DFT-PBE predicts that ordered Sc₀.₅In₀.₅N(010) (space group Pmmn) (thickness t = 4.6 Å) has an ionization potential of 4.0 eV.